Computed values

| compound | case | method | remark | result |
|---|---|---|---|---|
| amorphous SiO2 with 4.1 OH per nm² | reaction [C5H9O2]* + Ru(EtCp)2 → EtCp* + [C5H9O2]Ru(EtCp) (Ru(EtCp)2 = bis(ethylcyclopentadienyl)ruthenium) at a full inhibitor layer of pivalic acid (bound by tBuCOOH + OH* → C5H9O2* + H2O; 2.8 per nm²), less one molecule per cell,, 1.45 nm² cell | r2SCAN+rVV10 | not checked against measurements; from a constrained structure, not a true saddle; one patch of a glass that a learned potential made; the slab has a lower form | apparent barrier (transition state vs. separated reactants) 4.18 eV; energy barrier with respect to the adsorbed state 5.14 eV |
| bare TiN(100) | reaction GaCl3 → GaCl2* + Cl*, 1.16 nm² cell | optB88-vdW//r2SCAN+rVV10 | r2SCAN+rVV10 missed its lab check on barriers; a higher saddle may lie on the way; other bonds change too; the saddle may be that of another motion | apparent barrier (transition state vs. separated reactants) -3.06 eV |
| a-Al2O3 (7.2 OH/nm²) | reaction O-H* + MoO2Cl2 → O-MoO2Cl* + HCl at a full inhibitor layer of butyltrihydroxysilane (bound by Si(nBu)(OH)3 + OH* → SiC4H11O3* + H2O; 3.6 per nm²), less one molecule per cell,, slab cell with a surface area of 1.11 nm² | r2SCAN+rVV10 | not checked against measurements; an unconfirmed saddle; one patch of a glass that a learned potential made; the slab has a lower form | apparent barrier (transition state vs. separated reactants) -0.92 eV; energy barrier with respect to the adsorbed state 0.04 eV |
| amorphous Si3N4 with 4.3 NH2 and 4.3 NH per nm² | reaction N-H* + Hf(OtBu)4 → N-Hf(OtBu)3* + tBuOH (Hf(OtBu)4 = tetrakis(tert-butoxo)hafnium) at a full inhibitor layer of acetic acid (bound by AcOH + NH2* → C2H3O2* + NH3; 4.3 per nm²), 1.16 nm² cell | HSE06-D3(BJ)//r2SCAN+rVV10 | not checked against measurements; from a constrained structure, not a true saddle; its edge-sharing tetrahedra may be unusually reactive; one patch of a glass that a learned potential made; the slab has a lower form | apparent barrier (transition state vs. separated reactants) 1.87 eV; transition-state destabilization by the inhibitor (positive if raised), inhibited minus uninhibited surface at their respective best sites 2.88 eV |
| pristine W(110) | reaction AlMe2(OiPr) → AlC4H10O* + CH3* (AlMe2(OiPr) = isopropoxodimethylaluminium) at a full inhibitor layer of butanethiol (bound by BuSH → C4H9* + S* + ½ H2; 2.7 per nm²), less one molecule per cell,, slab cell with a surface area of 1.48 nm² | rev-vdW-DF2//r2SCAN+rVV10 | not checked against measurements | apparent barrier (transition state vs. separated reactants) -1.83 eV; energy barrier with respect to the adsorbed state 0.23 eV; transition-state destabilization by the inhibitor (positive if raised), inhibited minus uninhibited surface at their respective best sites 0.72 eV; energy of the adsorbed products relative to the separated reactants -2.11 eV |
| a-MoO3 surface (4.1 OH nm⁻²) representing the native oxide of molybdenum | reaction O-H* + HfCl4 → O-HfCl3* + HCl at a full inhibitor layer of (dimethylamino)trimethylsilane (bound by SiMe3(NMe2) + H* → SiC3H9* + C2H7N; 2.7 per nm²), slab cell with a surface area of 1.46 nm² | r2SCAN+rVV10 | not checked against measurements; a surface atom is drawn up, over an unknown barrier; from a constrained structure, not a true saddle; one patch of a glass that a learned potential made; the products lie above the transition state | apparent barrier (transition state vs. separated reactants) -0.45 eV; transition-state destabilization by the inhibitor (positive if raised), inhibited minus uninhibited surface at their respective best sites 0.23 eV |
| pristine Cu(111) | reaction [C2H3O2]* + HfI4 → I* + [C2H3O2]HfI3* at a full inhibitor layer of acetic acid (bound by AcOH → C2H3O2* + ½ H2; 6.7 per nm²), slab cell with a surface area of 1.48 nm² | optB88-vdW//r2SCAN+rVV10 | not checked against measurements; the top may be a constrained point on the way into the layer | apparent barrier (transition state vs. separated reactants) -0.26 eV; energy barrier with respect to the adsorbed state 0.32 eV |
| amorphous GeO2 | reaction Ge-O + H2O → Ge-OH + H-O of one molecule with one Ge-O bond, at one 1.75 Å bond picked as typical, with the attacked Ge bonded to 4 O, and the leaving O to 2 Ge at an angle of 132° to the bond | r2SCAN+rVV10 | barely checked against measurements; a learned potential made the glass; probably about 0.2 eV too low, to judge by coupled cluster on molecules; the attacked bond doesn't fully break | energy of the activated complex relative to the free gas and the bare glass 0.65 eV |
| pristine Ru(0001) | reaction Ru(tmm)(CO)3 → Ru(tmm)(CO)3* (between the inhibitors; Ru(tmm)(CO)3 = tricarbonyl(trimethylenemethane)ruthenium) at a full inhibitor layer of acetylacetone (enol) (bound by Hacac → C5H7O2* + ½ H2; 2.5 per nm²), less one molecule per cell,, slab cell with a surface area of 1.57 nm² | r2SCAN+rVV10 | not checked against measurements; the top may be a constrained point on the way into the layer | apparent barrier (transition state vs. separated reactants) -0.68 eV; energy barrier with respect to the adsorbed state 0.12 eV |
| pristine Mo(110) | reaction MoO2Cl2 → MoO2Cl* + Cl* at a full inhibitor layer of 1,2,4-triazole (bound by triazole → C2H3N3*; 2.6 per nm²), slab cell with a surface area of 1.54 nm² | rev-vdW-DF2//r2SCAN+rVV10 | not checked against measurements | apparent barrier (transition state vs. separated reactants) -1.17 eV; energy barrier with respect to the adsorbed state 1.29 eV; energy of the adsorbed products relative to the separated reactants -2.65 eV |
| a-HfO2 (6.7 OH/nm²) | reaction O-H* + Hf(NEtMe)4 → O-Hf(NEtMe)3* + HNEtMe (Hf(NEtMe)4 = tetrakis(ethylmethylamido)hafnium) at a full inhibitor layer of acetylacetone (enol) (bound by Hacac + OH* → C5H7O2* + H2O; 3.3 per nm²), slab cell with a surface area of 1.19 nm² | HSE06-D3(BJ)//r2SCAN+rVV10 | not checked against measurements; a surface atom is drawn up, over an unknown barrier; an unconfirmed saddle; one patch of a glass that a learned potential made | apparent barrier (transition state vs. separated reactants) 1.31 eV; transition-state destabilization by the inhibitor (positive if raised), inhibited minus uninhibited surface at their respective best sites 3.50 eV |
| As2Se3 (amorphous) | reaction As-Se + H2O → As-OH + H-Se of one molecule with one As-Se bond, lowest-lying among such bonds considered | r2SCAN+rVV10 | barely checked against measurements; a learned potential made the glass; probably about 0.2 eV too low, to judge by coupled cluster on molecules; the molecule may have easier ways to react; includes a lasting rearrangement of the glass | energy of the activated complex relative to the free gas and the bare glass 0.48 eV |
| La2Si2O7 (amorphous) | reaction Si-O + H2O → Si-OH + H-O of one molecule with one Si-O bond, at one 1.59 Å bond of the attacked SiO4 unit, selected for low transition-state energy, the leaving O bound to 1 Si and 2 La at 105° and 141° from the bond | rev-vdW-DF2 on r2SCAN+rVV10 geometries | barely checked against measurements; a learned potential made the glass; other bonds change too; probably about 0.2 eV too low, to judge by coupled cluster on molecules; the search is unsure in glasses with a metal; the attacked bond doesn't fully break; a higher saddle may lie on the way | energy of the activated complex relative to the free gas and the bare glass 0.21 eV |
| hydroxylated anatase TiO2(001), with 4.7 terminal OH per nm² | reaction O-H* + TiCl4 → O-TiCl3* + HCl (first ligand exchange), 1.28 nm² cell | ωB97M-V//r2SCAN+rVV10 | r2SCAN+rVV10 missed its lab check on barriers; other bonds change too | apparent activation energy (TS relative to the separated reactants) -0.54 eV; energy barrier of the reverse surface reaction, from adsorbed products 0.12 eV |
| Al3O3N (amorphous) | reaction Al-O + H2O → Al-OH + H-O of one molecule with one Al-O bond, one 1.85 Å bond picked for low TS energy and forming Al–O–Al angles of 132° and 139°, with 4 O and 1 N on the attacked Al and 3 Al on the leaving O | r2SCAN+rVV10 | barely checked against measurements; a learned potential made the glass; other bonds change too; probably about 0.2 eV too low, to judge by coupled cluster on molecules; the search is unsure in glasses with a metal; a higher saddle may lie on the way | energy of the activated complex relative to the free gas and the bare glass 0.02 eV |
| Si28B6P4O75 model of BPSG with three B and two P for every 14 Si | reaction P-O + H2 → P-H + H-O of one molecule with one P-O bond, one 1.57 Å bond screened for low product energy, nearest neighbours 4 O for the attacked P and 1 P plus 1 Si for the leaving O, whose bond angle is 163° | rev-vdW-DF2 on r2SCAN+rVV10 geometries | barely checked against measurements; the glass is a bond-switching model; probably about 0.2 eV too low, to judge by coupled cluster on molecules; the highest of 2 saddles; the H passes by way of another atom; a higher saddle may lie on the way | energy of the activated complex relative to the free gas and the bare glass 2.10 eV; reaction barrier measured from the molecule's most stable state beside the bond 2.19 eV |